Computed values

We ran PBEsol on vacancy-ordered double perovskite cesium tin(IV) chloride and found that its E_form is -1.59 eV per atom.
When LaSO [Cmce] is calculated with MACE-MPA-0+D3(BJ) (machine-learned potential), the E_form is -2.89 eV per atom.
We ran PBE+D3(BJ) on NbSSe [R3m] and found that its E_form is -1.01 eV per atom.
We ran PBEsol on Mg4Al3InP4O20 [P1] and found that its E_form is -2.62 eV per atom.
When rhombohedral germanium monoselenide is calculated with optB88-vdW (remark: doubtful: it includes the strain energy of another functional's geometry), the E_form is -0.30 eV per atom. Experiment gives GeSe (Pnma) a formation enthalpy of -50.3 kJ/mol (298.15 K).
We ran PET-MAD-S 1.6 (machine-learned potential) on ordered Ga₀.₅Al₀.₅As₀.₇₅Sb₀.₂₅ [R3m] and found that its E_form is -0.45 eV per atom.
When PbCd4Se5 [Imm2] is calculated with optB88-vdW (remark: doubtful: it includes the strain energy of another functional's geometry), the E_form is -0.54 eV per atom.
When ordered TiTe₀.₂₅S₀.₇₅ [P6̄m2] is calculated with r2SCAN, the E_form is -1.32 eV per atom.
When ordered CdSe₀.₅Te₀.₅ [R3m] is calculated with PBEsol, the E_form is -0.45 eV per atom.
We ran PBEsol on ordered Cd₀.₅Zn₀.₅Al₂O₄ [F4̄3m] and found that its E_form is -2.59 eV per atom.
We ran PET-OMat-S (machine-learned potential) on LiSbSe₂ [I4₁/amd] and found that its E_form is -0.62 eV per atom.
We ran PBE+D3(BJ) on a two-dimensional (2D) nanosheet of CdI2-type magnesium bromide (number of layers: 1) and found that its E_form is -1.69 eV per atom.